ordered Sn$_{0.125}$Ge$_{0.125}$Si$_{0.75}$ (Cm, No. 8), Cm order with 50% unlike pairs
functional: optB86b-vdW
remark: doubtful: it includes the strain energy of another functional's geometry
ΔE relative to the P-42m configuration: -3.635 meV/atom

Au$_2$S$_4$W (P222, No. 16)
functional: rev-vdW-DF2
ΔE relative to the P-42m configuration: 84.64 meV/atom